When La on the Mo site (LaMo) in molybdenite (molybdenum disulfide) (P63/mmc) is calculated with DD-RSH-CAM (remark: a charge may not be stable; this method missed its lab check), the minimum stable charge state is -3 e.
We ran HSE on Cl on the Sb site (ClSb) in cubic aluminum antimonide (remark: a charge may not be stable) and found that its minimum stable charge state is -2 e.
We ran HSE on Cu on the Y site (CuY) in C-type yttrium oxide (8a site, CN = 6 (O), d_avg = 2.28 Å) (remark: this method missed its lab check) and found that its minimum stable charge state is -2 e.
When the H interstitial (H_i) in ferroelectric lithium niobate is calculated with HSE (remark: a lower state may be missing; the carriers may be the host's own; a charge may not be stable; not checked against measurements), the minimum stable charge state is -1 e.
We ran DD-RSH-CAM on the O interstitial (O_i) in ordered Sc0.125Al0.875N (Cm) (alloy with an ordered atomic arrangement) (remark: a lower state may be missing; this method missed its lab check) and found that its minimum stable charge state is -2 e.
We ran DD-RSH-CAM on the Al interstitial (Al_i) in low quartz (silica) (remark: a lower state may be missing; a charge may not be stable; a further charge may be stable; this method missed its lab check) and found that its minimum stable charge state is -3 e.
We ran DD-RSH-CAM on Zr on the Y site (ZrY) in rhombohedral yttrium oxyfluoride (remark: a further charge may be stable; the carriers may be the host's own; a charge may not be stable; this method missed its lab check) and found that its minimum stable charge state is -3 e.
When Ru on the C site (RuC) in 4H-silicon carbide (2a site, CN = 4 (Si), d_avg = 1.89 Å) is calculated with DD-RSH-CAM (remark: a charge may not be stable), the minimum stable charge state is -2 e.